Task: estimate the HSE06 result for Sc on Al's site next to a vacancy of Al in wurtzite AlN (P63mc) (charge -2, spin 1/2, about C1 symmetry, nucleus: N with 3 Al at 1.87 to 1.89 Å, with the most spin).
Answer: p contribution to the site's PAW-sphere spin magnetisation 0.519 electrons

Q: What does HSE06 give for the barium–fluorine complex (BaHf–FO) in m-hafnium(IV) oxide (charge 0, spin 1/2, on the O site with 3 Hf at a mean 2.08 Å, about C1 symmetry, nucleus: O with 1 O at 2.04 Å and 4 Hf at 2.13 to 2.76 Å, with the most spin) (remark: this charge is never the stable one)?
A: The p contribution to the site's PAW-sphere spin magnetisation is 0.454 electrons.